Computed values

Crystal	Space group	System	Method	Remark	Result
Pb8S6SeTe	#166	-	SCAN	doubtful	orientationally averaged effective hole mass (harmonic average) 0.139 mₑ
B3 aluminum arsenide	-	-	WC	-	orientationally averaged effective hole mass (harmonic average) 0.230 mₑ
Sn2HfGeO8	#6	-	DFT-PBE	-	orientationally averaged effective hole mass (harmonic average) 2.428 mₑ
germanium phosphide	-	free-standing 2D crystal, +1% biaxial strain in its plane	DFT-PBEsol	-	orientationally averaged effective hole mass (harmonic average) 0.897 mₑ; strain energy Es 1.877 meV/atom; mean in-plane 2D stress (positive = tensile) 0.949 N/m